First-principles data

## tetragonal Ti2Nb2WRu3 [I4mm]
HSE06 results
remark: doubtful: it includes the strain energy of another functional's geometry
configurational energy relative to the ordered P4mm structure containing 17% unlike pairs: -23.54 meV/atom